Relaxed structures from a DFT study of Y on Ga's site at the threading screw (c-type) dislocation in GaN (P63mc)

They can include metastable forms and reference structures, such as a clean host or a free molecule. Learned potentials proposed many of the starting structures, and made any amorphous part.

The defect in the dipole's cell (Ga335N336Y), relaxed in r2SCAN:
672
Lattice="17.5781 -19.2567 2.5678 20.6375 19.2567 -2.5087 0 0 10.3674" pbc="T T T"
N 15.381 13.3 -1.391
N 16.968 10.535 -1.338
N 23.311 10.562 -1.305
N 24.893 13.327 -1.293
N 20.139 10.553 -1.243
N 18.546 13.313 -1.189
N 21.72 13.323 -1.162
N 23.29 16.091 -0.992
Ga 13.753 8.699 -0.917
Ga 26.519 8.728 -0.89
N 20.114 16.082 -0.948
Ga 15.349 11.453 -0.799
Ga 15.345 5.951 -0.658
Ga 24.92 5.989 -0.678
Ga 16.942 8.704 -0.683
Ga 23.328 8.728 -0.668
Ga 24.922 11.475 -0.733
Ga 20.135 8.718 -0.597
Ga 18.536 11.46 -0.618
Ga 21.73 11.47 -0.597
Ga 16.934 14.208 -0.572
Ga 18.541 5.966 -0.508
Ga 21.731 5.981 -0.511
Ga 20.126 14.211 -0.46
Ga 23.319 14.22 -0.51
N 4.25 3.232 -0.251
Ga 16.953 3.216 -0.325
Ga 20.143 3.229 -0.275
Ga 23.323 3.248 -0.341
Ga 18.514 16.953 -0.24
Ga 21.702 16.961 -0.225
Ga 12.195 0.467 0.022
Ga 15.384 0.472 -0.006
Ga 18.567 0.475 0.008
Ga 21.738 0.489 0.019
Ga 24.881 0.523 -0.002
N 32.806 3.205 0.001
N 7.496 3.228 0.057
N 9.262 0.389 0.234
Ga 2.632 2.283 0.231
Ga 17.008 -2.278 0.327
Ga 23.39 -2.253 0.39
Ga 5.831 2.281 0.352
Ga 34.453 2.252 0.383
N 28.254 -3.167 0.489
Ga 13.819 -2.275 0.484
N 9.054 5.949 0.501
N 31.225 5.96 0.471
Ga 26.569 -2.232 0.622
Ga 31.25 2.233 0.643
N 29.579 3.204 0.64
N 10.624 8.704 0.694
N 29.652 8.728 0.732
Ga 24.988 -5.01 0.786
N 8.945 -3.146 0.774
N 10.739 3.214 0.808
Ga 32.865 5.009 0.847
N 7.426 -5.926 0.916
Ga 12.237 -5.02 0.906
Ga 10.63 -2.242 0.937
Ga 9.052 2.384 0.872
Ga 7.397 5.029 0.871
N 28.064 5.962 0.927
N 12.223 5.945 0.971
N 13.795 8.698 1.039
Ga 10.64 -7.77 1.139
Ga 26.579 -7.78 1.081
N 31.379 -3.167 1.148
Ga 8.99 7.778 1.148
N 26.484 8.73 1.065
Ga 28.157 -4.997 1.189
N 15.394 11.441 1.153
N 24.897 11.495 1.221
N 5.811 -3.166 1.313
N 26.495 3.176 1.34
Ga 29.71 5.015 1.309
N 15.373 5.922 1.299
N 24.902 5.956 1.277
N 16.965 8.688 1.271
N 23.313 8.721 1.286
N 18.554 11.465 1.335
Ga 29.746 -7.789 1.446
Ga 9.058 -4.985 1.36
N 13.8 3.139 1.439
Ga 10.585 5.024 1.39
N 18.552 5.935 1.447
N 21.729 5.949 1.443
N 20.138 8.708 1.356
N 21.725 11.48 1.356
N 16.977 14.224 1.382
N 23.307 14.25 1.444
Ga 7.472 -7.772 1.496
N 34.517 -3.171 1.519
Ga 29.736 -2.203 1.538
Ga 12.166 7.787 1.536
Ga 28.112 7.8 1.542
N 20.137 14.235 1.493
N 16.972 3.168 1.632
N 23.332 3.186 1.616
Ga 13.76 10.536 1.647
Ga 31.329 -5.036 1.685
N 7.162 -0.376 1.66
N 28.248 0.359 1.723
N 20.153 3.182 1.681
Ga 26.519 10.564 1.713
N 18.546 16.989 1.713
N 21.712 16.997 1.728
Ga 5.873 -5.033 1.782
N 4.163 -0.395 1.804
Ga 28.126 2.296 1.84
Ga 26.528 5.057 1.814
Ga 15.348 7.783 1.84
Ga 24.929 7.811 1.846
Ga 15.371 13.255 1.841
Ga 7.395 -2.256 1.886
N 1.02 -0.413 1.852
N 32.87 -0.379 1.87
N 36.063 -0.416 1.922
Ga 13.752 5.029 1.868
Ga 16.952 10.526 1.892
Ga 23.332 10.559 1.925
Ga 24.927 13.316 1.934
N 12.248 0.293 1.977
N 15.412 0.398 1.95
N 18.589 0.422 1.964
N 21.776 0.429 1.976
N 24.98 0.419 1.961
Ga 18.545 7.791 1.997
Ga 21.737 7.806 2.001
Ga 20.14 10.547 1.987
Ga 18.542 13.286 2.041
N 29.535 -0.283 2.053
Ga 12.229 2.222 2.054
Ga 16.95 5.043 2.098
Ga 23.337 5.062 2.084
Ga 21.732 13.301 2.068
N 18.609 -16.029 2.249
Ga 4.247 -2.283 2.186
Ga 32.9 -2.297 2.153
N 2.62 2.345 2.186
Ga 20.145 5.053 2.164
Ga 23.32 16.054 2.235
N 15.392 -16.04 2.305
N 17.016 -2.333 2.282
N 20.21 -2.321 2.266
N 23.42 -2.314 2.348
Ga 8.804 0.341 2.307
Ga 15.381 2.291 2.318
Ga 24.94 2.319 2.285
N 34.436 2.332 2.342
N 5.81 2.372 2.3
Ga 20.126 16.039 2.28
N 13.831 -2.356 2.435
Ga 18.564 2.303 2.399
Ga 21.751 2.313 2.398
N 16.996 -13.304 2.499
N 20.215 -13.297 2.507
N 18.614 -5.066 2.482
N 21.822 -5.053 2.534
N 15.41 -5.073 2.582
N 26.653 -2.335 2.601
Ga 2.6 0.455 2.588
Ga 5.717 0.467 2.582
N 31.227 2.417 2.634
N 13.784 -13.299 2.651
N 23.428 -13.292 2.69
N 15.394 -10.56 2.674
N 18.607 -10.566 2.656
N 21.823 -10.55 2.674
N 16.996 -7.808 2.682
N 20.228 -7.799 2.669
N 25.018 -5.044 2.742
Ga 17.005 -0.449 2.702
Ga 20.184 -0.44 2.706
Ga 23.375 -0.424 2.735
Ga 34.475 0.432 2.689
Ga 37.652 0.446 2.666
Ga 31.36 0.539 2.69
Ga 17.013 -16.981 2.801
N 13.797 -7.814 2.789
N 23.43 -7.795 2.751
Ga 13.843 -0.454 2.754
Ga 26.581 -0.422 2.758
N 8.967 2.268 2.827
N 7.428 5.056 2.825
N 32.841 5.07 2.803
N 25.021 -10.551 2.915
N 12.194 -10.543 2.907
N 12.227 -5.089 2.859
N 10.675 -2.422 2.896
N 26.613 -7.795 3.036
Ga 18.617 -3.196 2.981
Ga 21.81 -3.179 3.017
Ga 4.207 3.2 2.974
Ga 15.409 -14.24 3.122
Ga 18.606 -14.229 3.059
Ga 21.799 -14.229 3.144
N 10.6 -7.772 3.095
N 28.208 -5.059 3.147
Ga 15.439 -3.202 3.067
Ga 10.715 -0.535 3.107
N 9.039 7.765 3.106
Ga 16.998 -11.49 3.236
Ga 20.218 -11.482 3.239
Ga 17.022 -5.942 3.207
Ga 20.216 -5.93 3.186
Ga 25.008 -3.161 3.193
Ga 32.869 3.19 3.223
Ga 15.406 -8.731 3.338
Ga 18.614 -8.714 3.285
Ga 21.823 -8.714 3.32
Ga 23.399 -5.938 3.313
N 9.006 -4.993 3.32
Ga 7.38 3.175 3.27
N 29.628 5.03 3.269
Ga 13.82 -11.478 3.385
Ga 23.39 -11.47 3.401
N 29.792 -7.798 3.403
Ga 13.847 -5.974 3.383
Ga 12.299 -3.239 3.364
N 10.631 4.971 3.352
Ga 24.987 -8.71 3.536
N 7.428 -7.756 3.452
N 29.935 -2.483 3.481
N 12.209 7.752 3.494
N 28.064 7.794 3.498
Ga 12.228 -8.709 3.565
Ga 26.564 -5.949 3.607
N 31.419 -5.089 3.633
N 13.796 10.529 3.602
Ga 10.645 -11.473 3.677
Ga 10.65 -5.935 3.723
N 5.842 -4.983 3.74
Ga 28.197 -3.232 3.713
Ga 8.983 5.924 3.725
Ga 31.285 5.94 3.696
N 26.483 10.563 3.668
N 7.427 -2.176 3.845
N 27.953 2.253 3.795
N 13.798 4.988 3.825
N 26.46 5.044 3.768
N 15.38 7.765 3.795
N 24.893 7.803 3.8
N 16.968 10.535 3.845
N 15.381 13.3 3.793
Ga 9.057 -8.698 3.898
Ga 28.157 -8.714 3.869
Ga 29.626 3.209 3.877
N 18.554 7.781 3.95
Ga 10.578 8.699 3.922
N 20.139 10.553 3.94
N 23.311 10.562 3.879
N 24.893 13.327 3.89
Ga 29.753 -5.969 4.034
Ga 9.078 -3.167 3.978
N 12.243 2.18 3.999
Ga 10.566 3.139 4
N 23.304 5.042 4.037
N 21.724 7.796 3.953
Ga 29.697 8.717 3.959
N 18.546 13.313 3.995
N 21.72 13.323 4.022
Ga 7.475 -5.932 4.144
N 32.986 -2.271 4.101
N 4.253 -2.237 4.141
Ga 29.725 -0.705 4.129
N 16.968 5.014 4.052
N 20.14 5.03 4.116
N 24.872 2.288 4.236
Ga 12.156 5.932 4.199
Ga 28.105 5.971 4.156
N 20.114 16.083 4.236
N 23.29 16.091 4.192
N 15.384 2.251 4.272
Ga 13.753 8.699 4.267
Ga 26.519 8.728 4.294
Ga 31.391 -3.309 4.399
N 18.559 2.269 4.352
N 21.727 2.28 4.351
Ga 15.349 11.453 4.384
Ga 5.894 -3.179 4.538
N 2.643 0.492 4.54
N 5.851 0.525 4.514
Ga 15.345 5.951 4.526
Ga 24.92 5.989 4.506
Ga 16.943 8.704 4.501
Ga 23.328 8.728 4.516
Ga 24.922 11.475 4.45
N 31.305 0.406 4.646
N 34.488 0.47 4.642
N 37.669 0.481 4.62
Ga 26.505 3.258 4.567
Ga 20.135 8.719 4.586
Ga 18.536 11.46 4.565
Ga 21.73 11.47 4.586
Ga 16.934 14.208 4.612
Ga 34.522 -3.232 4.746
N 13.774 -0.501 4.71
N 16.977 -0.484 4.657
N 20.16 -0.475 4.66
N 23.318 -0.468 4.687
N 26.402 -0.475 4.717
Ga 13.744 3.202 4.661
Ga 18.541 5.966 4.676
Ga 21.732 5.981 4.672
Ga 20.126 14.212 4.724
Ga 23.32 14.22 4.673
N 17.002 -16.924 4.757
Ga 23.323 3.248 4.842
N 18.602 -3.218 4.937
Ga 7.508 -0.41 4.899
Ga 28.01 0.512 4.926
N 4.259 3.216 4.93
Ga 16.953 3.216 4.858
Ga 20.143 3.229 4.908
Ga 18.514 16.954 4.944
N 18.604 -14.183 5.014
N 15.388 -3.219 5.023
N 21.815 -3.206 4.973
Ga 4.258 -0.455 5.037
Ga 21.702 16.962 4.958
N 15.394 -14.197 5.076
N 21.811 -14.18 5.096
N 20.223 -5.93 5.13
Ga 1.054 -0.467 5.081
Ga 32.887 -0.512 5.082
Ga 36.082 -0.482 5.147
N 10.464 -0.406 5.087
N 16.98 -11.467 5.179
N 20.235 -11.461 5.182
N 16.999 -5.937 5.152
N 25.025 -3.211 5.154
Ga 12.194 0.468 5.203
Ga 15.383 0.472 5.178
Ga 18.568 0.476 5.191
Ga 21.739 0.489 5.202
Ga 24.882 0.524 5.18
N 7.498 3.225 5.242
N 32.803 3.202 5.185
N 13.795 -11.452 5.341
N 15.372 -8.721 5.28
N 18.613 -8.704 5.287
N 21.852 -8.717 5.262
N 13.792 -5.963 5.34
N 23.429 -5.959 5.27
N 12.164 -3.204 5.327
N 23.42 -11.454 5.357
N 9.262 0.386 5.418
Ga 2.635 2.277 5.413
Ga 15.409 -16.075 5.529
Ga 18.6 -16.061 5.477
N 12.183 -8.707 5.521
N 25.035 -8.718 5.491
Ga 17.006 -2.277 5.509
Ga 20.199 -2.271 5.492
Ga 5.837 2.271 5.535
N 10.6 -11.469 5.634
N 26.629 -5.954 5.566
Ga 23.392 -2.25 5.57
Ga 34.447 2.243 5.566
Ga 17 -13.325 5.732
Ga 20.204 -13.317 5.739
N 10.585 -5.936 5.682
Ga 18.612 -5.026 5.721
N 28.254 -3.168 5.672
Ga 13.818 -2.273 5.665
N 9.057 5.948 5.685
N 31.222 5.958 5.655
Ga 18.607 -10.615 5.799
N 28.209 -8.728 5.825
Ga 16.958 -7.761 5.824
Ga 20.269 -7.753 5.809
Ga 15.413 -5.02 5.818
Ga 21.815 -5.008 5.768
Ga 26.569 -2.232 5.806
Ga 31.248 2.231 5.827
N 29.578 3.203 5.824
Ga 13.825 -13.311 5.877
Ga 23.382 -13.307 5.915
Ga 15.414 -10.555 5.914
Ga 21.802 -10.547 5.914
N 9.011 -8.702 5.853
N 10.626 8.704 5.879
N 29.65 8.728 5.916
Ga 13.813 -7.793 6.025
Ga 23.413 -7.784 5.985
N 29.796 -5.953 5.991
Ga 24.99 -5.011 5.97
N 8.945 -3.146 5.957
N 10.74 3.215 5.991
Ga 32.861 5.007 6.031
Ga 24.988 -10.554 6.142
Ga 12.229 -10.55 6.133
N 7.426 -5.927 6.1
Ga 12.236 -5.021 6.09
Ga 10.63 -2.242 6.12
Ga 9.054 2.382 6.055
Ga 7.401 5.027 6.055
N 28.063 5.962 6.111
N 12.224 5.945 6.155
N 13.796 8.698 6.223
N 26.483 8.73 6.249
Ga 10.639 -7.771 6.321
Ga 26.581 -7.781 6.264
N 31.379 -3.167 6.332
Ga 8.993 7.776 6.332
N 15.396 11.442 6.337
Ga 28.157 -4.997 6.373
N 24.895 11.496 6.405
Ga 9.058 -4.985 6.544
N 5.811 -3.166 6.497
N 26.496 3.178 6.523
Ga 29.708 5.014 6.493
N 15.373 5.922 6.483
N 24.902 5.957 6.461
N 16.966 8.688 6.455
N 20.138 8.708 6.54
N 23.312 8.722 6.47
N 18.554 11.465 6.518
N 21.724 11.48 6.539
Ga 29.746 -7.789 6.63
N 13.8 3.141 6.622
Ga 10.586 5.024 6.574
N 18.552 5.935 6.63
N 21.729 5.95 6.627
N 16.978 14.226 6.565
N 23.306 14.252 6.628
Ga 7.472 -7.772 6.679
N 34.517 -3.171 6.703
Ga 29.737 -2.202 6.722
Ga 12.168 7.786 6.72
Ga 28.111 7.8 6.726
N 20.137 14.236 6.677
N 7.161 -0.373 6.845
N 16.972 3.169 6.815
N 23.332 3.188 6.799
Ga 13.763 10.536 6.831
Ga 31.329 -5.035 6.868
N 28.249 0.361 6.906
N 20.153 3.183 6.864
Ga 26.516 10.564 6.897
N 18.547 16.992 6.897
N 21.712 16.999 6.912
Ga 5.873 -5.032 6.966
N 1.02 -0.412 7.036
N 4.163 -0.393 6.988
Ga 28.126 2.297 7.024
Ga 26.528 5.058 6.998
Ga 15.349 7.783 7.023
Ga 24.928 7.811 7.03
Ga 15.372 13.256 7.025
Ga 7.394 -2.255 7.071
N 32.871 -0.377 7.054
N 36.063 -0.414 7.106
N 15.412 0.401 7.133
N 18.589 0.425 7.147
N 24.984 0.426 7.143
Ga 13.753 5.03 7.052
Ga 16.953 10.527 7.076
Ga 23.331 10.56 7.109
Ga 24.925 13.317 7.118
N 29.536 -0.281 7.237
N 12.243 0.301 7.158
N 21.777 0.432 7.159
Ga 12.227 2.227 7.237
Ga 18.545 7.792 7.181
Ga 21.737 7.806 7.184
Ga 20.14 10.547 7.171
Ga 18.543 13.287 7.224
Ga 32.9 -2.296 7.337
Ga 16.95 5.045 7.282
Ga 20.145 5.055 7.347
Ga 23.336 5.063 7.268
Ga 21.732 13.301 7.251
N 18.609 -16.043 7.432
Ga 4.247 -2.282 7.37
N 20.212 -2.316 7.449
N 2.62 2.348 7.37
Ga 23.32 16.055 7.419
N 15.384 -16.056 7.486
N 17.015 -2.327 7.464
N 23.431 -2.298 7.529
Ga 8.801 0.343 7.493
Ga 15.38 2.294 7.502
Ga 24.942 2.323 7.469
N 34.438 2.335 7.527
N 5.809 2.375 7.485
Ga 20.126 16.04 7.464
N 13.82 -2.339 7.616
Ga 18.564 2.306 7.582
Ga 21.751 2.315 7.582
N 16.973 -13.352 7.684
N 20.237 -13.346 7.692
N 18.606 -10.794 7.716
N 16.796 -7.698 7.744
N 20.436 -7.682 7.725
N 18.614 -5.071 7.679
N 21.856 -5.006 7.719
N 13.78 -13.304 7.835
N 15.378 -5.027 7.769
N 26.658 -2.33 7.785
Ga 2.599 0.458 7.772
Ga 5.716 0.47 7.768
N 31.227 2.419 7.818
N 23.432 -13.296 7.874
N 15.4 -10.557 7.873
N 21.815 -10.545 7.874
N 23.483 -7.789 7.94
N 25.031 -5.037 7.925
Ga 13.838 -0.442 7.937
Ga 17.005 -0.444 7.885
Ga 20.183 -0.435 7.889
Ga 23.38 -0.413 7.919
Ga 26.583 -0.418 7.941
Ga 34.477 0.435 7.874
Ga 37.652 0.448 7.85
Ga 31.361 0.541 7.874
Ga 17.011 -16.986 7.983
N 13.747 -7.81 7.979
N 12.214 -5.082 8.042
N 8.967 2.27 8.011
N 7.427 5.059 8.009
N 32.842 5.072 7.987
N 25.026 -10.552 8.099
N 12.188 -10.544 8.09
N 10.671 -2.416 8.08
Ga 18.606 -14.243 8.237
N 26.632 -7.793 8.22
Ga 18.617 -3.191 8.163
Ga 21.822 -3.15 8.205
Ga 4.205 3.205 8.16
Ga 15.394 -14.264 8.309
Ga 21.815 -14.254 8.331
N 10.583 -7.769 8.279
N 28.213 -5.057 8.332
Ga 15.427 -3.174 8.255
Ga 10.714 -0.53 8.29
N 9.037 7.766 8.29
Ga 16.991 -11.547 8.416
Ga 20.224 -11.54 8.418
Y 18.622 -8.711 8.371
Ga 16.975 -5.907 8.386
Ga 20.265 -5.892 8.363
Ga 25.013 -3.154 8.376
Ga 32.869 3.192 8.407
Ga 15.356 -8.707 8.524
Ga 21.875 -8.687 8.505
Ga 23.414 -5.928 8.492
N 9.001 -4.989 8.505
Ga 12.294 -3.233 8.546
Ga 7.379 3.178 8.454
N 10.631 4.972 8.536
N 29.629 5.031 8.453
Ga 13.816 -11.481 8.567
Ga 23.394 -11.472 8.583
N 7.422 -7.754 8.636
N 29.798 -7.797 8.586
Ga 13.833 -5.965 8.563
Ga 25.014 -8.712 8.724
N 29.938 -2.48 8.665
N 12.209 7.753 8.678
N 28.064 7.794 8.682
Ga 12.202 -8.71 8.754
Ga 26.571 -5.946 8.791
N 31.422 -5.087 8.817
N 13.796 10.529 8.786
Ga 10.642 -11.475 8.861
Ga 10.643 -5.933 8.907
N 5.839 -4.981 8.924
Ga 28.2 -3.229 8.896
Ga 8.983 5.925 8.909
Ga 31.285 5.941 8.881
N 26.483 10.563 8.853
N 7.424 -2.172 9.03
N 27.953 2.254 8.979
N 13.798 4.988 9.009
N 26.459 5.044 8.952
N 15.379 7.765 8.979
N 24.893 7.803 8.984
Ga 9.048 -8.698 9.083
Ga 28.167 -8.713 9.054
Ga 29.626 3.209 9.062
N 18.554 7.781 9.134
N 21.724 7.796 9.137
Ga 10.578 8.7 9.106
Ga 29.698 8.717 9.143
Ga 29.756 -5.968 9.218
Ga 9.075 -3.164 9.162
N 12.243 2.181 9.183
Ga 10.566 3.139 9.185
N 16.968 5.014 9.236
N 23.304 5.042 9.221
Ga 7.472 -5.931 9.327
N 32.988 -2.268 9.285
N 4.252 -2.235 9.325
Ga 29.727 -0.703 9.313
N 20.14 5.03 9.3
Ga 28.105 5.971 9.34
N 24.872 2.288 9.42
Ga 12.156 5.933 9.382
N 15.384 2.251 9.456
N 18.559 2.269 9.536
N 21.727 2.28 9.535
Ga 31.394 -3.307 9.583
Ga 5.893 -3.177 9.722
N 2.642 0.497 9.724
N 5.847 0.531 9.7
N 16.977 -0.485 9.84
N 20.159 -0.476 9.843
N 31.307 0.409 9.83
N 34.491 0.476 9.827
N 37.67 0.487 9.804
Ga 13.744 3.202 9.845
Ga 26.504 3.257 9.751
N 17.002 -16.922 9.941
Ga 34.523 -3.231 9.93
N 13.775 -0.5 9.894
N 23.317 -0.469 9.872
N 26.401 -0.474 9.901
N 18.601 -3.22 10.118
Ga 7.505 -0.406 10.084
Ga 28.01 0.513 10.11
N 18.603 -14.18 10.194
N 15.39 -3.219 10.211
N 21.812 -3.208 10.162
Ga 4.256 -0.453 10.222
N 15.396 -14.191 10.265
N 21.809 -14.174 10.285
N 17 -5.964 10.347
N 20.22 -5.959 10.326
N 25.024 -3.209 10.338
Ga 1.054 -0.465 10.265
Ga 32.889 -0.509 10.266
Ga 36.083 -0.479 10.331
N 10.464 -0.403 10.271
N 17.006 -11.449 10.377
N 20.208 -11.443 10.379
N 23.418 -11.45 10.537
N 13.797 -11.449 10.521
N 15.396 -8.702 10.484
N 21.825 -8.697 10.465
N 13.79 -5.959 10.52
N 23.429 -5.955 10.45
N 12.164 -3.202 10.511
N 18.61 -8.7 10.576
Ga 15.411 -16.071 10.716
Ga 18.6 -16.057 10.661
N 12.185 -8.705 10.709
N 25.031 -8.716 10.679
Ga 20.196 -2.272 10.677
N 10.601 -11.468 10.818
N 26.628 -5.953 10.75
Ga 17.007 -13.316 10.914
Ga 20.197 -13.307 10.921
N 10.586 -5.934 10.867
Ga 18.612 -5.031 10.895
Ga 21.809 -5.018 10.948
N 9.012 -8.701 11.038
N 28.208 -8.727 11.011
Ga 15.417 -5.029 10.998
Ga 13.825 -13.308 11.062
Ga 23.382 -13.304 11.1
Ga 15.417 -10.552 11.089
Ga 18.606 -10.563 11.072
Ga 21.799 -10.544 11.088
Ga 17.001 -7.783 11.098
Ga 20.223 -7.777 11.085
Ga 13.817 -7.788 11.205
Ga 23.407 -7.779 11.166
N 29.796 -5.953 11.175
Ga 24.985 -10.553 11.326
Ga 12.232 -10.549 11.318
